Relaxed structures from a DFT study of Mn on W's site at the coherent twin boundary on (112) in W (Im-3m)

They can include metastable forms and reference structures, such as a clean host or a free molecule. Learned potentials proposed many of the starting structures, and made any amorphous part.

A guest at one site (MnW167, net moment 3.1 μB), relaxed in r2SCAN with the slip held:
168
Lattice="0 -8.9631 0 8.2331 4.4815 0 0 0 36.4246" pbc="T T T"
Mn 0.916 -6.722 1.21
W 3.662 -6.722 1.211
W 0.916 -2.241 1.212
W 3.664 -2.241 1.214
W 6.404 -2.241 1.212
W 6.402 2.241 1.208
W 0.003 -4.478 2.503
W 2.736 -4.498 2.494
W 5.496 -4.481 2.504
W 0.003 -0.004 2.503
W 2.736 0.017 2.494
W 5.496 -0.001 2.504
W 1.837 -6.722 3.799
W 1.84 -2.241 3.798
W 4.575 -2.241 3.794
W 7.339 -2.241 3.778
W 4.581 2.241 3.797
W 7.325 2.241 3.797
W 0.925 -4.482 5.081
W 3.671 -4.48 5.084
W 6.413 -4.48 5.084
W 0.925 0.001 5.081
W 3.671 -0.002 5.084
W 6.413 -0.002 5.084
W 2.742 -6.722 6.382
W -0.001 -2.241 6.38
W 2.744 -2.241 6.382
W 5.492 -2.241 6.377
W 8.231 -2.241 6.383
W 5.487 2.241 6.38
W 1.835 -4.481 7.645
W 4.578 -4.482 7.646
W 7.324 -4.482 7.647
W 1.835 0 7.645
W 4.578 0.001 7.646
W 7.324 0.001 7.647
W 0.903 -6.722 9.017
W 3.646 -6.722 9.014
W 0.904 -2.241 9.018
W 3.647 -2.241 9.017
W 6.391 -2.241 9.016
W 6.393 2.241 9.017
W 1.837 -4.481 10.388
W 4.581 -4.481 10.388
W 7.325 -4.481 10.388
W 1.837 0 10.388
W 4.581 0 10.388
W 7.325 -0.001 10.388
W 0 -6.722 11.653
W 2.744 -6.722 11.652
W -0.001 -2.241 11.652
W 2.744 -2.241 11.652
W 5.488 -2.241 11.652
W 5.488 2.241 11.651
W 0.926 -4.482 12.953
W 3.67 -4.482 12.953
W 6.415 -4.482 12.953
W 0.926 0 12.953
W 3.67 0 12.953
W 6.415 0 12.953
W 1.837 -6.722 14.24
W 1.837 -2.241 14.24
W 4.581 -2.241 14.24
W 7.325 -2.241 14.24
W 4.581 2.241 14.24
W 7.325 2.241 14.24
W 0.004 -4.482 15.537
W 2.748 -4.482 15.537
W 5.493 -4.482 15.537
W 0.004 0 15.537
W 2.748 0 15.537
W 5.493 0 15.537
W 0.916 -6.722 16.832
W 3.66 -6.722 16.832
W 0.916 -2.241 16.832
W 3.66 -2.241 16.833
W 6.405 -2.241 16.832
W 6.405 2.241 16.832
W 1.83 -4.482 18.128
W 4.574 -4.482 18.128
W 7.318 -4.481 18.128
W 1.83 0 18.128
W 4.574 0 18.128
W 7.318 0 18.128
W 2.743 -6.722 19.423
W 2.743 -2.241 19.423
W 5.487 -2.241 19.423
W 8.231 -2.241 19.423
W 5.487 2.241 19.423
W 8.232 2.241 19.423
W 0.911 -4.481 20.719
W 3.655 -4.481 20.719
W 6.399 -4.482 20.719
W 0.911 0 20.719
W 3.655 0 20.719
W 6.399 0 20.719
W 1.822 -6.722 22.015
W 1.822 -2.241 22.015
W 4.567 -2.241 22.015
W 7.311 -2.241 22.015
W 4.567 2.241 22.015
W 7.311 2.241 22.015
W 2.733 -4.482 23.303
W 5.478 -4.482 23.303
W 8.222 -4.481 23.302
W 2.733 0 23.303
W 5.478 0 23.303
W 8.222 0 23.302
W 0.915 -6.722 24.603
W 3.659 -6.722 24.603
W 0.915 -2.241 24.603
W 3.659 -2.241 24.603
W 6.404 -2.241 24.603
W 6.404 2.241 24.603
W 1.823 -4.482 25.868
W 4.568 -4.482 25.867
W 7.312 -4.482 25.868
W 1.823 0 25.868
W 4.568 0 25.867
W 7.312 0 25.868
W 0.012 -6.722 27.24
W 2.756 -6.722 27.239
W 0.012 -2.241 27.238
W 2.756 -2.241 27.239
W 5.501 -2.241 27.239
W 5.5 2.241 27.238
W 1.823 -4.481 28.61
W 4.568 -4.481 28.609
W 7.312 -4.482 28.609
W 1.823 0 28.61
W 4.568 0 28.609
W 7.312 0.001 28.609
W 0.915 -6.722 29.875
W 3.66 -6.722 29.874
W 0.915 -2.241 29.874
W 3.659 -2.241 29.874
W 6.404 -2.241 29.875
W 6.404 2.241 29.875
W 2.734 -4.482 31.174
W 5.478 -4.48 31.174
W 8.223 -4.481 31.175
W 2.734 0 31.174
W 5.478 -0.001 31.174
W 8.223 0 31.175
W 1.824 -6.722 32.461
W 1.823 -2.241 32.463
W 4.567 -2.241 32.463
W 7.312 -2.241 32.462
W 4.563 2.241 32.466
W 7.311 2.241 32.461
W 0.911 -4.482 33.759
W 3.656 -4.483 33.756
W 6.399 -4.483 33.757
W 0.911 0 33.759
W 3.656 0.002 33.756
W 6.399 0.002 33.757
W 8.231 -2.241 35.049
W 2.728 -6.722 35.071
W 2.743 -2.241 35.051
W 5.487 -2.241 35.052
W 5.494 2.241 35.054
W 8.228 2.241 35.05
W 1.831 -4.478 36.343
W 4.571 -4.483 36.343
W 1.831 -0.003 36.343
W 4.571 0.001 36.343
W 7.332 -4.464 36.353
W 7.332 -0.017 36.353

A guest at one site (MnW167, net moment 2.9 μB), relaxed in r2SCAN with the slip held:
168
Lattice="0 -8.9631 0 8.2331 4.4815 0 0 0 36.4246" pbc="T T T"
W 0.914 -6.722 1.216
W 3.66 -6.722 1.217
W 0.915 -2.241 1.217
W 3.658 -2.241 1.216
W 6.404 -2.241 1.218
W 6.404 2.241 1.217
W 0.004 -4.481 2.513
W 2.748 -4.482 2.511
W 5.491 -4.48 2.511
W 0.004 0 2.513
W 2.748 0 2.511
W 5.491 -0.001 2.511
W 1.837 -6.722 3.809
W 1.835 -2.241 3.809
W 4.58 -2.241 3.808
W 7.324 -2.241 3.805
W 4.579 2.241 3.813
W 7.323 2.241 3.807
W 0.924 -4.481 5.093
W 3.671 -4.483 5.094
W 6.415 -4.48 5.096
W 0.924 0 5.093
W 3.671 0.002 5.094
W 6.415 -0.001 5.096
W 0.007 -6.722 6.398
W 2.731 -6.722 6.403
W 2.741 -2.241 6.393
W 5.487 -2.241 6.394
W 5.495 2.241 6.398
W 8.232 2.241 6.393
W 1.836 -4.487 7.664
W 4.578 -4.484 7.653
W 7.335 -4.468 7.669
W 1.836 0.006 7.664
W 4.578 0.003 7.653
W 7.335 -0.013 7.669
Mn 0.871 -6.722 9.022
W 3.647 -6.722 9.022
W 0.904 -2.241 9.022
W 3.658 -2.241 9.022
W 6.361 -2.241 9.022
W 6.395 2.241 9.022
W 1.836 -4.487 10.381
W 4.578 -4.484 10.392
W 7.335 -4.468 10.376
W 1.836 0.006 10.381
W 4.578 0.003 10.392
W 7.335 -0.013 10.376
W 0.007 -6.722 11.646
W 2.731 -6.722 11.641
W 5.495 2.241 11.647
W 2.741 -2.241 11.652
W 5.487 -2.241 11.651
W 8.232 2.241 11.651
W 6.415 -4.48 12.949
W 6.415 -0.001 12.949
W 0.924 -4.481 12.952
W 3.671 -4.483 12.95
W 0.924 0 12.952
W 3.671 0.002 12.95
W 1.837 -6.722 14.236
W 1.835 -2.241 14.235
W 4.58 -2.241 14.236
W 7.324 -2.241 14.24
W 4.579 2.241 14.232
W 7.323 2.241 14.238
W 0.004 -4.481 15.532
W 2.748 -4.482 15.534
W 5.491 -4.48 15.533
W 0.004 0 15.532
W 2.748 0 15.534
W 5.491 -0.001 15.533
W 0.914 -6.722 16.828
W 3.66 -6.722 16.828
W 0.915 -2.241 16.828
W 3.658 -2.241 16.828
W 6.404 -2.241 16.827
W 6.404 2.241 16.827
W 1.828 -4.482 18.123
W 4.573 -4.481 18.123
W 7.317 -4.482 18.124
W 1.828 0 18.123
W 4.573 -0.001 18.123
W 7.317 0 18.124
W 2.742 -6.722 19.419
W 2.741 -2.241 19.419
W 5.486 -2.241 19.419
W 8.23 -2.241 19.418
W 5.486 2.241 19.419
W 8.231 2.241 19.419
W 0.91 -4.481 20.715
W 3.654 -4.482 20.715
W 6.399 -4.482 20.715
W 0.91 0 20.715
W 3.654 0 20.715
W 6.399 0 20.715
W 1.822 -6.722 22.011
W 1.822 -2.241 22.012
W 4.567 -2.241 22.011
W 7.311 -2.241 22.012
W 4.566 2.241 22.011
W 7.311 2.241 22.011
W 2.734 -4.482 23.299
W 5.478 -4.482 23.299
W 8.223 -4.482 23.299
W 2.734 0 23.299
W 5.478 0 23.299
W 8.223 0 23.299
W 0.917 -6.722 24.599
W 3.661 -6.722 24.599
W 0.917 -2.241 24.599
W 3.661 -2.241 24.599
W 6.406 -2.241 24.599
W 6.406 2.241 24.599
W 1.826 -4.481 25.864
W 4.571 -4.482 25.863
W 7.315 -4.481 25.864
W 1.826 0 25.864
W 4.571 0 25.863
W 7.315 0 25.864
W 0.019 -6.722 27.235
W 2.765 -6.722 27.235
W 0.02 -2.241 27.235
W 2.765 -2.241 27.235
W 5.509 -2.241 27.235
W 5.508 2.241 27.235
W 1.826 -4.481 28.605
W 4.571 -4.482 28.606
W 7.315 -4.481 28.606
W 1.826 0 28.605
W 4.571 0 28.606
W 7.315 0 28.606
W 0.917 -6.722 29.87
W 3.661 -6.722 29.87
W 0.917 -2.241 29.87
W 3.661 -2.241 29.87
W 6.406 -2.241 29.87
W 6.406 2.241 29.87
W 2.734 -4.482 31.171
W 5.478 -4.482 31.17
W 8.223 -4.482 31.17
W 2.734 0 31.171
W 5.478 0 31.17
W 8.223 0 31.17
W 1.822 -6.722 32.458
W 1.822 -2.241 32.458
W 4.567 -2.241 32.458
W 7.311 -2.241 32.458
W 4.566 2.241 32.458
W 7.311 2.241 32.458
W 0.91 -4.481 33.754
W 3.654 -4.482 33.754
W 6.399 -4.482 33.755
W 0.91 0 33.754
W 3.654 0 33.754
W 6.399 0 33.755
W 5.486 2.241 35.05
W 2.742 -6.722 35.051
W 2.741 -2.241 35.05
W 5.486 -2.241 35.051
W 8.23 -2.241 35.051
W 8.231 2.241 35.051
W 1.828 -4.482 36.346
W 4.573 -4.481 36.346
W 7.317 -4.482 36.345
W 1.828 0 36.346
W 4.573 -0.001 36.346
W 7.317 0 36.345

A guest at one site (MnW167, net moment 3 μB), relaxed in r2SCAN with the slip held:
168
Lattice="0 -8.9631 0 8.2331 4.4815 0 0 0 36.4246" pbc="T T T"
W 0.915 -6.722 1.219
W 3.66 -6.722 1.219
W 0.915 -2.241 1.219
W 3.66 -2.241 1.219
W 6.404 -2.242 1.219
W 6.404 2.242 1.219
W 0.002 -4.482 2.512
W 2.747 -4.482 2.515
W 5.493 -4.482 2.515
W 0.005 0 2.516
W 2.75 0 2.51
W 5.488 0 2.518
W 1.838 -6.722 3.809
W 1.838 -2.241 3.809
W 4.584 -2.238 3.809
W 7.324 -2.238 3.808
W 4.584 2.238 3.809
W 7.324 2.238 3.808
W 0.924 -4.482 5.096
W 3.676 -4.482 5.093
W 6.416 -4.482 5.1
W 0.924 0 5.086
W 3.654 0 5.118
W 6.423 0 5.099
W 0.017 -6.745 6.403
W 2.751 -6.722 6.396
W 0.017 -2.218 6.403
W 2.751 -2.242 6.396
W 5.494 -2.239 6.392
W 5.494 2.239 6.392
W 1.842 -4.482 7.645
Mn 1.876 0 7.627
W 4.594 -4.482 7.66
W 7.337 -4.482 7.664
W 4.598 0 7.655
W 7.334 0 7.661
W 0.898 -6.722 9.024
W 3.64 -6.735 9.002
W 0.898 -2.241 9.024
W 3.64 -2.228 9.002
W 6.394 -2.242 9.027
W 6.394 2.242 9.027
W 1.822 0 10.336
W 1.829 -4.482 10.382
W 4.565 -4.482 10.387
W 7.317 -4.482 10.394
W 4.579 0 10.387
W 7.321 0 10.392
W 2.739 -6.728 11.649
W 2.739 -2.235 11.649
W 8.23 -2.241 11.647
W 8.23 2.241 11.647
W 5.482 -2.24 11.652
W 5.482 2.24 11.652
W 0.924 -4.482 12.949
W 3.663 -4.482 12.947
W 0.922 0 12.937
W 3.662 0 12.94
W 6.409 -4.482 12.952
W 6.412 0 12.952
W 1.835 -6.723 14.234
W 1.835 -2.24 14.234
W 4.578 -2.24 14.237
W 7.324 -2.241 14.236
W 4.578 2.24 14.237
W 7.324 2.241 14.236
W 0.003 -4.482 15.533
W 2.747 -4.482 15.531
W 5.491 -4.482 15.533
W 0.004 0 15.531
W 2.746 0 15.53
W 5.49 0 15.531
W 0.916 -6.722 16.828
W 3.66 -6.723 16.828
W 0.916 -2.241 16.828
W 3.66 -2.24 16.828
W 6.405 -2.241 16.828
W 6.405 2.241 16.828
W 1.831 -4.482 18.124
W 4.575 -4.482 18.123
W 7.319 -4.482 18.123
W 1.831 0 18.123
W 4.575 0 18.123
W 7.319 0 18.123
W 0 -6.722 19.419
W 2.745 -6.723 19.419
W 0 -2.241 19.419
W 2.745 -2.241 19.419
W 5.489 -2.241 19.419
W 5.489 2.241 19.419
W 0.914 -4.482 20.714
W 3.658 -4.482 20.715
W 6.402 -4.482 20.715
W 0.913 0 20.715
W 3.658 0 20.715
W 6.402 0 20.715
W 1.826 -6.722 22.012
W 1.826 -2.241 22.012
W 4.57 -2.241 22.011
W 7.315 -2.241 22.012
W 4.57 2.241 22.011
W 7.315 2.241 22.012
W 2.737 -4.482 23.299
W 5.482 -4.482 23.299
W 8.226 -4.482 23.299
W 2.737 0 23.299
W 5.481 0 23.299
W 8.226 0 23.299
W 0.919 -6.722 24.6
W 3.664 -6.722 24.6
W 0.919 -2.241 24.6
W 3.664 -2.241 24.6
W 6.408 -2.241 24.6
W 6.408 2.241 24.6
W 1.829 -4.482 25.865
W 4.572 -4.482 25.865
W 7.316 -4.482 25.864
W 1.828 0 25.865
W 4.573 0 25.865
W 7.317 0 25.865
W 0.015 -6.722 27.235
W 2.759 -6.722 27.235
W 0.015 -2.241 27.235
W 2.759 -2.241 27.235
W 5.504 -2.241 27.236
W 5.504 2.241 27.236
W 1.82 -4.482 28.607
W 4.565 -4.482 28.606
W 7.309 -4.482 28.606
W 1.82 0 28.607
W 4.564 0 28.606
W 7.309 0 28.607
W 0.912 -6.722 29.871
W 3.656 -6.722 29.871
W 0.912 -2.241 29.871
W 3.656 -2.241 29.871
W 6.4 -2.241 29.871
W 6.4 2.241 29.871
W 2.729 -4.482 31.172
W 5.474 -4.482 31.171
W 8.218 -4.482 31.172
W 2.729 0 31.172
W 5.473 0 31.172
W 8.218 0 31.172
W 1.818 -6.722 32.459
W 1.818 -2.241 32.459
W 4.563 -2.241 32.46
W 7.307 -2.241 32.459
W 4.563 2.241 32.46
W 7.307 2.241 32.459
W 0.907 -4.482 33.757
W 3.651 -4.482 33.756
W 6.396 -4.482 33.757
W 0.907 0 33.756
W 3.651 0 33.757
W 6.396 0 33.756
W 2.739 -6.723 35.052
W 2.739 -2.24 35.052
W 5.484 -2.241 35.052
W 8.228 -2.241 35.051
W 5.484 2.241 35.052
W 8.228 2.241 35.051
W 1.827 -4.482 36.347
W 4.571 -4.482 36.348
W 7.316 -4.482 36.348
W 1.827 0 36.35
W 4.573 0 36.347
W 7.315 0 36.348

A guest at one site (MnW167, net moment 2.8 μB), relaxed in r2SCAN with the slip held:
168
Lattice="0 -8.9631 0 8.2331 4.4815 0 0 0 36.4246" pbc="T T T"
W 0.919 -6.722 1.215
W 3.658 -6.722 1.22
W 0.917 -2.241 1.218
W 3.662 -2.241 1.217
W 6.406 -2.241 1.219
W 6.405 2.241 1.216
W 0.005 -4.481 2.511
W 2.75 -4.483 2.51
W 5.492 -4.483 2.509
W 0.005 0 2.511
W 2.75 0.001 2.51
W 5.492 0.001 2.509
W 1.823 -6.722 3.821
W 1.838 -2.241 3.805
W 4.58 -2.241 3.809
W 7.324 -2.241 3.8
W 4.587 2.241 3.81
W 7.321 2.241 3.805
W 0.926 -4.477 5.088
W 3.668 -4.484 5.09
W 6.426 -4.464 5.101
W 0.926 -0.005 5.088
W 3.668 0.002 5.09
W 6.426 -0.017 5.101
Mn 0.002 -6.722 6.379
W 2.741 -6.722 6.384
W 2.739 -2.241 6.394
W 5.485 -2.241 6.389
W 5.488 2.241 6.39
W 8.227 2.241 6.388
W 1.814 -4.5 7.637
W 1.814 0.018 7.637
W 4.579 -4.481 7.65
W 7.319 -4.475 7.656
W 4.579 -0.001 7.65
W 7.319 -0.007 7.656
W 0.906 -6.722 9.016
W 3.649 -6.722 9.016
W 0.901 -2.241 9.016
W 3.64 -2.241 9.015
W 6.396 -2.241 9.007
W 6.389 2.241 9.02
W 1.838 -4.484 10.383
W 4.58 -4.481 10.389
W 7.326 -4.485 10.387
W 1.838 0.003 10.383
W 4.58 0 10.389
W 7.326 0.003 10.387
W 0.001 -2.241 11.65
W 8.231 -2.241 11.647
W 2.744 -6.722 11.652
W 2.742 -2.241 11.652
W 5.49 -2.241 11.65
W 5.488 2.241 11.653
W 0.926 -4.482 12.95
W 3.67 -4.481 12.95
W 6.416 -4.481 12.951
W 0.926 0 12.95
W 3.67 -0.001 12.95
W 6.416 0 12.951
W 1.836 -6.722 14.237
W 1.837 -2.241 14.238
W 4.581 -2.241 14.238
W 7.326 -2.241 14.238
W 4.581 2.241 14.239
W 7.326 2.241 14.238
W 0.004 -4.482 15.535
W 2.749 -4.481 15.535
W 5.493 -4.481 15.534
W 0.004 0 15.535
W 2.749 -0.001 15.535
W 5.493 0 15.534
W 0.916 -6.722 16.83
W 3.661 -6.722 16.83
W 0.916 -2.241 16.83
W 3.661 -2.241 16.83
W 6.404 -2.241 16.83
W 6.405 2.241 16.83
W 1.83 -4.482 18.125
W 4.574 -4.482 18.126
W 7.318 -4.481 18.125
W 1.83 0 18.125
W 4.574 0 18.126
W 7.318 0 18.125
W 2.742 -6.722 19.421
W 2.743 -2.241 19.421
W 5.487 -2.241 19.421
W 8.231 -2.241 19.421
W 5.487 2.241 19.421
W 8.231 2.241 19.421
W 0.911 -4.482 20.716
W 3.655 -4.482 20.717
W 6.399 -4.482 20.717
W 0.911 0 20.716
W 3.655 0 20.717
W 6.399 0 20.717
W 1.822 -6.722 22.013
W 1.822 -2.241 22.013
W 4.567 -2.241 22.013
W 7.311 -2.241 22.013
W 4.567 2.241 22.013
W 7.311 2.241 22.013
W 2.733 -4.482 23.3
W 5.478 -4.481 23.3
W 8.222 -4.482 23.3
W 2.733 0 23.3
W 5.478 0 23.3
W 8.222 0 23.3
W 0.915 -6.722 24.601
W 3.659 -6.722 24.601
W 0.915 -2.241 24.601
W 3.659 -2.241 24.601
W 6.403 -2.241 24.601
W 6.404 2.241 24.601
W 1.823 -4.481 25.866
W 4.568 -4.482 25.866
W 7.312 -4.481 25.866
W 1.823 0 25.866
W 4.568 0 25.866
W 7.312 0 25.866
W 0.012 -6.722 27.236
W 2.756 -6.722 27.236
W 0.013 -2.241 27.237
W 2.757 -2.241 27.236
W 5.501 -2.241 27.237
W 5.501 2.241 27.236
W 1.824 -4.482 28.607
W 4.569 -4.482 28.607
W 7.313 -4.482 28.607
W 1.824 0 28.607
W 4.569 0 28.607
W 7.313 0 28.607
W 0.916 -6.722 29.871
W 3.66 -6.722 29.872
W 0.916 -2.241 29.871
W 3.66 -2.241 29.872
W 6.405 -2.241 29.871
W 6.404 2.241 29.871
W 2.735 -4.482 31.172
W 5.479 -4.482 31.171
W 8.223 -4.482 31.171
W 2.735 0 31.172
W 5.479 0 31.171
W 8.223 0 31.171
W 1.823 -6.722 32.459
W 1.823 -2.241 32.459
W 4.568 -2.241 32.46
W 7.313 -2.241 32.459
W 4.568 2.241 32.459
W 7.313 2.241 32.459
W 0.913 -4.482 33.756
W 3.657 -4.481 33.756
W 6.401 -4.482 33.755
W 0.913 0 33.756
W 3.657 0 33.756
W 6.401 0.001 33.755
W -0.001 -6.722 35.052
W 2.746 -6.722 35.052
W 0 -2.241 35.051
W 2.744 -2.241 35.052
W 5.489 -2.241 35.052
W 5.489 2.241 35.052
W 1.832 -4.482 36.346
W 4.576 -4.48 36.346
W 7.32 -4.481 36.347
W 1.832 0 36.346
W 4.576 -0.001 36.346
W 7.32 0 36.347

A guest at one site (MnW167, net moment 3.1 μB), relaxed in r2SCAN with the slip held:
168
Lattice="0 -8.9631 0 8.2331 4.4815 0 0 0 36.4246" pbc="T T T"
W 0.914 -6.718 1.209
W 3.647 -6.739 1.199
W 0.914 -2.245 1.209
W 3.647 -2.224 1.199
W 6.408 -2.242 1.209
W 6.408 2.242 1.209
W 0.004 -4.482 2.501
W 2.751 -4.482 2.502
W 5.487 -4.482 2.498
W 0.019 0 2.481
W 2.747 0 2.504
W 5.493 0 2.5
W 1.836 -6.723 3.795
W 1.836 -2.24 3.795
W 4.582 -2.242 3.797
W 7.324 -2.242 3.797
W 4.582 2.242 3.797
W 7.324 2.242 3.797
W 0.926 -4.482 5.08
W 3.671 -4.482 5.083
W 6.418 -4.482 5.078
W 0.923 0 5.083
W 3.67 0 5.081
W 6.414 0 5.081
W 2.743 -6.723 6.381
W 2.743 -2.24 6.381
W 5.488 -2.24 6.383
W 8.232 -2.241 6.382
W 5.488 2.24 6.383
W 8.232 2.241 6.382
W 1.836 -4.482 7.647
W 4.579 -4.482 7.646
W 7.323 -4.482 7.646
W 1.836 0 7.644
W 4.579 0 7.646
W 7.326 0 7.646
W 0.904 -6.723 9.017
W 3.648 -6.722 9.018
W 0.904 -2.24 9.017
W 3.648 -2.241 9.018
W 6.392 -2.24 9.017
W 6.392 2.24 9.017
W 1.837 -4.482 10.389
W 4.582 -4.482 10.389
W 7.326 -4.482 10.389
W 1.837 0 10.388
W 4.582 0 10.389
W 7.326 0 10.388
W 0 -6.722 11.653
W 2.745 -6.722 11.653
W 0 -2.241 11.653
W 2.745 -2.241 11.653
W 5.489 -2.241 11.653
W 5.489 2.241 11.653
W 0.927 -4.482 12.954
W 3.671 -4.482 12.954
W 6.415 -4.482 12.954
W 0.927 0 12.953
W 3.671 0 12.954
W 6.415 0 12.954
W 1.837 -6.722 14.241
W 1.837 -2.241 14.241
W 4.582 -2.241 14.241
W 7.326 -2.241 14.241
W 4.582 2.241 14.241
W 7.326 2.241 14.241
W 0.004 -4.482 15.537
W 2.749 -4.482 15.538
W 5.493 -4.482 15.538
W 0.004 0 15.537
W 2.749 0 15.537
W 5.493 0 15.537
W 0.916 -6.722 16.833
W 3.661 -6.722 16.833
W 0.916 -2.241 16.833
W 3.661 -2.241 16.833
W 6.405 -2.241 16.833
W 6.405 2.241 16.833
W 1.83 -4.482 18.128
W 4.574 -4.482 18.128
W 7.318 -4.482 18.129
W 1.83 0 18.128
W 4.574 0 18.128
W 7.318 0 18.129
W 2.743 -6.722 19.424
W 2.743 -2.241 19.424
W 5.487 -2.241 19.424
W 8.231 -2.241 19.424
W 5.487 2.241 19.424
W 8.231 2.241 19.424
W 0.91 -4.482 20.719
W 3.655 -4.482 20.72
W 6.399 -4.482 20.72
W 0.911 0 20.72
W 3.655 0 20.719
W 6.399 0 20.719
W 1.822 -6.722 22.016
W 1.822 -2.241 22.016
W 4.566 -2.241 22.016
W 7.311 -2.241 22.016
W 4.566 2.241 22.016
W 7.311 2.241 22.016
W 2.732 -4.482 23.303
W 5.477 -4.482 23.303
W 8.221 -4.482 23.303
W 2.733 0 23.303
W 5.477 0 23.303
W 8.221 0 23.303
W 0.914 -6.722 24.604
W 3.659 -6.722 24.604
W 0.914 -2.241 24.604
W 3.659 -2.241 24.604
W 6.403 -2.241 24.604
W 6.403 2.241 24.604
W 1.822 -4.482 25.868
W 4.566 -4.482 25.869
W 7.31 -4.482 25.868
W 1.822 0 25.869
W 4.566 0 25.868
W 7.31 0 25.868
W 0.011 -6.722 27.239
W 2.755 -6.723 27.24
W 0.011 -2.241 27.239
W 2.755 -2.24 27.24
W 5.5 -2.241 27.24
W 5.5 2.241 27.24
W 1.823 -4.482 28.61
W 4.567 -4.482 28.611
W 7.313 -4.482 28.611
W 1.823 0 28.613
W 4.569 0 28.611
W 7.313 0 28.611
W 0.916 -6.723 29.876
W 3.661 -6.722 29.875
W 0.916 -2.24 29.876
W 3.661 -2.241 29.875
W 6.405 -2.242 29.874
W 6.405 2.242 29.874
W 2.733 -4.482 31.177
W 5.479 -4.482 31.176
W 8.222 -4.482 31.176
W 2.736 0 31.174
W 5.474 0 31.179
W 8.221 0 31.174
W 1.823 -6.723 32.462
W 1.823 -2.24 32.462
W 4.568 -2.239 32.46
W 7.31 -2.239 32.46
W 4.568 2.239 32.46
W 7.31 2.239 32.46
W 0.908 -4.482 33.755
W 3.655 -4.482 33.756
W 6.399 -4.482 33.757
W 0.912 0 33.753
W 3.641 0 33.776
W 6.405 0 33.759
W 2.745 -6.718 35.048
W 2.745 -2.245 35.048
W 5.485 -2.24 35.048
W 5.485 2.24 35.048
W 0.012 -6.739 35.058
W 0.012 -2.224 35.058
W 1.83 -4.482 36.341
W 4.577 -4.482 36.344
W 7.317 -4.482 36.341
Mn 1.83 0 36.341
W 4.575 0 36.341
W 7.315 0 36.338
